{"formula": "monoclinic NbAl8", "sg": "C2/m", "case": "pair in the close arrangement", "xc": "r2SCAN", "remark": "doubtful: the cell, or its vacuum, may be too small for this result", "interaction energy of the pair (negative for attraction) [eV]": 0.342}
{"formula": "triclinic Li3Ta3O8N", "sg": "P1", "case": "two widely spaced dopants", "xc": "HSE06", "remark": "doubtful: the reference from which the result counts may be unsound", "interaction energy of the pair (negative for attraction) [eV]": -0.266}
{"formula": "orthorhombic CdIn5Al6N12", "sg": "Pmm2", "case": "two widely spaced dopants", "xc": "MACE-MPA-0 (machine-learned potential)", "interaction energy of the pair (negative for attraction) [eV]": 0.296}
{"formula": "triclinic In2Ta2CO7", "sg": "P1", "case": "two widely spaced dopants", "xc": "LC-ωPBE", "remark": "doubtful: it includes the strain energy of another functional's geometry", "interaction energy of the pair (negative for attraction) [eV]": -0.205}
{"formula": "V4O9N", "sg": "P1", "case": "close pair", "xc": "HSE06+D3(BJ)", "remark": "doubtful: it includes the strain energy of another functional's geometry", "interaction energy of the pair (negative for attraction) [eV]": -0.278}
{"formula": "trigonal Gd6AsO8", "sg": "P3", "case": "middle dopant–dopant configuration", "xc": "PBEsol", "remark": "doubtful: the cells may differ in a second way, such as a distortion that only some of them made, so their differences needn't come from the stated change", "interaction energy of the pair (negative for attraction) [eV]": -3.843}
{"formula": "monoclinic Cd2Al7GeAs8S2", "sg": "Pm", "case": "pair in the close arrangement", "xc": "LDA", "remark": "doubtful: it includes the strain energy of another functional's geometry", "interaction energy of the pair (negative for attraction) [eV]": -0.158}
{"formula": "hexagonal Hf2W10Mo9C21", "sg": "P-62m", "case": "two widely spaced dopants", "xc": "PET-MAD-S 1.6 (machine-learned potential)", "interaction energy of the pair (negative for attraction) [eV]": 0.061}
{"formula": "trigonal Rb3K3Pd3SiC5", "sg": "P31m", "case": "pair in the close arrangement", "xc": "LC-ωPBE", "remark": "doubtful: it includes the strain energy of another functional's geometry", "interaction energy of the pair (negative for attraction) [eV]": -1.323}
{"formula": "monoclinic Ca4LaY3Te7S", "sg": "Cm", "case": "two widely spaced dopants", "xc": "mBEEF", "remark": "doubtful: it includes the strain energy of another functional's geometry", "interaction energy of the pair (negative for attraction) [eV]": 0.038}
{"formula": "triclinic Ba4Mg2AsO5", "sg": "P1", "case": "middle dopant–dopant configuration", "xc": "PET-OMat-S (machine-learned potential)", "interaction energy of the pair (negative for attraction) [eV]": -1.918}
{"formula": "monoclinic Y9Sn3PTe5", "sg": "C2", "case": "two widely spaced dopants", "xc": "CHGNet 0.3.0 (machine-learned potential)", "interaction energy of the pair (negative for attraction) [eV]": -0.010}
{"formula": "monoclinic Hf15Te10Br2", "sg": "Cm", "case": "two widely spaced dopants", "xc": "HSE06", "remark": "doubtful: it includes the strain energy of another functional's geometry", "interaction energy of the pair (negative for attraction) [eV]": 0.008}
{"formula": "triclinic Co7Al11Ge", "sg": "P1", "case": "middle dopant–dopant configuration", "xc": "LDA", "remark": "doubtful: it includes the strain energy of another functional's geometry", "interaction energy of the pair (negative for attraction) [eV]": 0.206}
{"formula": "triclinic Cu2As2ClF9", "sg": "P1", "case": "two widely spaced dopants", "xc": "HSE06+D3(BJ)", "remark": "not the ground state; doubtful: it includes the strain energy of another functional's geometry", "interaction energy of the pair (negative for attraction) [eV]": -0.091}
{"formula": "monoclinic Ti3Sn12S15P2Se13", "sg": "Cm", "case": "pair in the close arrangement", "xc": "HSE06+D3(BJ)", "remark": "doubtful: it includes the strain energy of another functional's geometry", "interaction energy of the pair (negative for attraction) [eV]": -0.317}
{"formula": "orthorhombic SrHf7C8", "sg": "Fmmm", "case": "pair in the close arrangement", "xc": "r2SCAN", "remark": "doubtful", "interaction energy of the pair (negative for attraction) [eV]": -0.540}
{"formula": "Sc4Cu4PO7", "sg": "P-6m2", "case": "middle pair", "xc": "r2SCAN", "remark": "doubtful", "interaction energy of the pair (negative for attraction) [eV]": 2.723}
{"formula": "monoclinic Ir13AuRh2", "sg": "C2", "case": "two widely spaced dopants", "xc": "r2SCAN+SOC", "remark": "doubtful: it includes the strain energy of another functional's geometry", "interaction energy of the pair (negative for attraction) [eV]": 0.045}
{"formula": "Ta7Nb7V7C12P2", "sg": "P1", "case": "middle pair", "xc": "LDA", "remark": "doubtful: it includes the strain energy of another functional's geometry", "interaction energy of the pair (negative for attraction) [eV]": -0.101}
{"formula": "monoclinic Zr13V2Ni12Al3", "sg": "Pm", "case": "two widely spaced dopants", "xc": "HSE06", "remark": "doubtful: it includes the strain energy of another functional's geometry", "interaction energy of the pair (negative for attraction) [eV]": 0.636}
{"formula": "Cu5Si10Ge2P13", "sg": "Cm", "case": "close pair", "xc": "HSE06", "remark": "doubtful: it includes the strain energy of another functional's geometry", "interaction energy of the pair (negative for attraction) [eV]": -1.099}
{"formula": "trigonal Hf3Ti3TeS5Se6", "sg": "P3", "case": "two widely spaced dopants", "xc": "HSEsol", "remark": "doubtful: it includes the strain energy of another functional's geometry", "interaction energy of the pair (negative for attraction) [eV]": -0.499}
{"formula": "InAg8Te6", "sg": "P1", "case": "far pair", "xc": "PBEsol", "remark": "doubtful: the cells may differ in a second way, such as a distortion that only some of them made, so their differences needn't come from the stated change", "interaction energy of the pair (negative for attraction) [eV]": -0.006}
{"formula": "In7FeSe8", "sg": "P3m1", "case": "close pair", "xc": "HSE06+D3(BJ)", "remark": "doubtful: it includes the strain energy of another functional's geometry", "interaction energy of the pair (negative for attraction) [eV]": 0.451}
{"formula": "trigonal Zn15CdS10Te6", "sg": "P3m1", "case": "middle dopant–dopant configuration", "xc": "r2SCANh", "remark": "doubtful: it includes the strain energy of another functional's geometry", "interaction energy of the pair (negative for attraction) [eV]": -0.040}
{"formula": "Ge3Ga2Si31", "sg": "Cm", "case": "close pair", "xc": "LDA", "remark": "doubtful: it includes the strain energy of another functional's geometry", "interaction energy of the pair (negative for attraction) [eV]": 0.033}
{"formula": "monoclinic NaTi7Al4N4", "sg": "Pm", "case": "pair in the close arrangement", "xc": "r2SCAN", "remark": "doubtful", "interaction energy of the pair (negative for attraction) [eV]": -0.213}
{"formula": "monoclinic Zr6V5BiC2", "sg": "Cm", "case": "pair in the close arrangement", "xc": "TM", "remark": "doubtful: it includes the strain energy of another functional's geometry", "interaction energy of the pair (negative for attraction) [eV]": 0.140}
{"formula": "Ta9MoNb2C6", "sg": "P3m1", "case": "middle pair", "xc": "r2SCAN+D3(BJ)-ATM", "remark": "doubtful: the reference from which the result counts may be unsound", "interaction energy of the pair (negative for attraction) [eV]": -0.093}
{"formula": "GaSn7Si6Ge10", "sg": "P1", "case": "close pair", "xc": "PET-OMAD-S (machine-learned potential)", "interaction energy of the pair (negative for attraction) [eV]": 0.205}
{"formula": "triclinic Mg7Sc7P2Se12", "sg": "P1", "case": "middle dopant–dopant configuration", "xc": "MACE-MPA-0 (machine-learned potential)", "interaction energy of the pair (negative for attraction) [eV]": 0.131}